Simulation summary

Q: What does r2SCAN+rVV10 give for a single copper adatom on a pseudomorphic palladium monolayer on copper (111) (remark: not checked against measurements; the adatom is metastable, as it's lower once it enters or rearranges the surface; a lower route may have been missed; the adatom is partly embedded, or the surface buckles under it; the added element's arrangement is assumed)?
A: The ΔE_hop, easy direction is 0.240 eV.